With B2GP-PLYP-D3(BJ)//ωB97X-D3(BJ), we obtain for the gas-phase dissociative electron attachment e⁻ + Zr(NH2) → Zr⁻ + NH2 (remark: not checked against measurements; a ground state's spin is unsure; spin-contaminated; an atom's spin-orbit lowering may be too small) a 0 K thermochemical threshold energy of 3.73 eV.